rVV10 run on ScInS3 in Cmc21 (remark: without LO-TO splitting) finished: maximum zone-center phonon frequency (no LO-TO splitting) = 348 cm^-1
GGA-PBEsol run on Ti6ZnSn2 in P-62m (remark: without LO-TO splitting) finished: maximum zone-center phonon frequency (no LO-TO splitting) = 291 cm^-1
HISS run on TiRhAl in P63/mmc (remark: without LO-TO splitting) finished: maximum zone-center phonon frequency (no LO-TO splitting) = 340 cm^-1
MACE-MPA-0 (machine-learned potential) run on BaIrGeO6 in P312 (remark: not the ground state; without LO-TO splitting) finished: maximum zone-center phonon frequency (no LO-TO splitting) = 645 cm^-1